Calculated properties

Task: estimate the rev-vdW-DF2 result for SiH2OC(CH3)(CHC(CH3)(O)) on the Si-termination of NiSi2(111).
Answer: d(Si–H) in the adsorbate 1.49 angstrom

Task: estimate the rev-vdW-DF2 result for Si2H6 on the (111) surface of iridium precovered with 7.8 fluorine atoms per nm² (in-plane cell area 1.03 nm²) (remark: an adsorbed state may be short-lived; only a state on top of the layer, and a chemisorbed one may have been missed; it may split as it lands).
Answer: d(Si–H) in the adsorbate 1.49 angstrom and intra-adsorbate Si–Si bond length 2.38 angstrom